First-principles data

Calculations on NiPd2V (space group P4/mmm) with DFT (r2SCAN) yield a density of 9.96 g/cm³, an energy above competing phases of 73 meV/atom, a cohesive energy of 4.57 eV/atom and a states at Fermi level of 0.90 per eV per atom.